| compound | symmetry | system | theory | remark | result |
|---|---|---|---|---|---|
| monoclinic HfO2 | P21/c | Sc on Hf's site next to interstitial Li | HSE06 | some electrons of Sc_Hf–Li_i(-1) may be the host's own; at or just beyond a band edge in HSE06 | (−1/−2) thermodynamic transition level above the valence band edge 5.70 eV; (−1/−2) thermodynamic transition level below the conduction band edge -0.01 eV |
| monoclinic C7Y4(100) | P21/c, No. 14 | C-terminated, with C (out of YC), Y (out of YC), C, 2 Y, C, C (out of YC), Y (out of YC) and 2 C beneath, from the bulk band edges | r2SCAN | - | electron affinity χ 3.04 eV |
| tetragonal AgBaFSe | P4/nmm, No. 129 | Sr on the Ag site (SrAg), at the defect's most favorable μ limit | r2SCAN with HSE06 band edges | further charges may be stable | ΔE_f(q = +1) with the Fermi energy at the VBM 0.90 eV; ΔE_f(q = -1) with the Fermi energy at the VBM 5.57 eV |
| Lu0.25Tb0.75VO4 | I41/amd, No. 141 | random solid solution | HSE06 | 4f levels left out | computed E_gap 4.49 eV |
| CaSeO3 | P21/c | (001) surface, ending in O over Ca, from the bulk band edges | HSE06 | - | E_vac − E_VBM 6.59 eV |
| monoclinic GeO6Ta2 | Cc, No. 9 | Ta-on-Ge antisite defect (TaGe) | r2SCAN with HSE06 band edges | - | (+3/+2) thermodynamic transition level above the valence band edge 1.79 eV; (+3/+2) thermodynamic transition level below the conduction band edge 1.51 eV; (+2/0) thermodynamic transition level above the valence band edge 2.48 eV; (+2/0) thermodynamic transition level below the conduction band edge 0.82 eV; acceptor ionization energy (0/−1) 2.80 eV; (0/−1) thermodynamic transition level below the conduction band edge 0.50 eV |
| tetragonal MgSb2Sn | I-42d, No. 122 | C on the Sb site (CSb) | r2SCAN+rVV10 with HSE06 band edges | - | acceptor ionization energy (0/−1) 0.02 eV; (0/−1) thermodynamic transition level below the conduction band edge 1.00 eV |
| orthorhombic GaMg2N4P(110) | Pmn21, No. 31 | Ga-terminated, with N beneath, from the bulk band edges | r2SCAN | - | E_vac − E_VBM 4.47 eV |
| orthorhombic MgMoTeO6 (magnesium telluromolybdate) | P21212, No. 18 | O vacancy (VO), Wyckoff 4c, x = 0.15, y = 0.28, z = 0.57 | r2SCAN+rVV10 with HSE06 band edges | further charges may be stable | zero-phonon line for hole capture in charge state +1 2.74 eV; lattice relaxation energy for hole capture by the +1 charge state 1.11 eV; mean energy of the phonons coupled to hole capture by a centre of charge +1 70 meV; Huang–Rhys factor (lower bound) for hole capture in the +1 charge state 15.9; classical barrier height E_b for nonradiative h⁺ capture at q = +1 0.59 eV; peak emission energy E_em for hole capture at charge +1 (if radiative) 1.63 eV |
| scheelite-type yttrium tantalate(101) | - | O-terminated, with Y beneath | r2SCAN | - | computed surface gap 4.68 eV |
| zinc blende indium phosphide | F-43m, No. 216 | vacancy–Cd complex (VIn–CdIn) | HSE06 | Cd_In–v_In can rearrange into a lower defect | M_tot (q = -3) 1 Bohr magnetons |
| monoclinic C14H9CuNO5 | P21, No. 4 | - | r2SCAN+rVV10 | - | interlayer d-spacing of the bulk 7.97 Å; shortest interatomic distance between layers 2.14 Å |
| hexagonal Al9Co2Eu(10-10) | P6/mmm, No. 191 | terminated by a half-occupied layer of EuAl, with 2 Al beneath | r2SCAN | - | scalar surface stress ½ Tr f (positive if tensile) 0.4 N/m |
| rhombohedral CaO6Sc2Ti | R3, No. 146 | O vacancy (VO), on the 9b lattice site at 0.08, 0.71, 0.28 | r2SCAN with HSE06 band edges | further charges may be stable | (+2/+1) thermodynamic transition level above the valence band edge 3.49 eV; (+2/+1) thermodynamic transition level below the conduction band edge 1.71 eV; (+1/0) thermodynamic transition level above the valence band edge 4.10 eV; donor ionization energy (+1/0) 1.11 eV |
| triclinic BaTi6O13 (barium hexatitanate) | P-1, No. 2 | (100)-oriented surface, O-terminated, with O and TiO beneath | r2SCAN | - | O surface-atom displacement along the outward normal, referenced to the slab center -0.01 Å |
| tetragonal Al8HoMn4 | I4/mmm, No. 139 | single bismuth impurity atom | r2SCAN | it replaces Al; with a chemical potential of -0.23 eV for the replaced atom | E_sol relative to the pure solute element 1.56 eV |